Simulation summary

## triclinic H2AlCl5 (space group No. 1)
DFT (LDA) results
average electron effective mass: 0.44 m₀

## tetragonal Pd4TaMg3 (space group No. 123)
mBEEF results
average volume per atom: 15.5 Å3/atom